DFT results

Crystal  Case  Method  Remark  Oxygen 1s core-level binding energy minus its mean value in the film without defects [eV]
a-InGaZnO₄ obtained at a quenching rate of 270 K ps⁻¹  O atom (neighbours Ga at 1.83 Å (which has 4 O), In at 2.10 Å (4 O), In at 2.19 Å (4 O); 2.53 Å from the defect) at interstitial H (charge -1; as H on metal; nearest metals Ga at 1.7 Å, In at 2.0 Å, In at 2.7 Å, Ga at 3.1 Å and Ga at 3.1 Å)  LAK ΔSCF on r2SCAN geometries  not checked against measurements; a learned potential made the glass; usually not the lowest form at this charge; without the cell's charged background, about 0.2 eV higher per unit of positive charge  0.05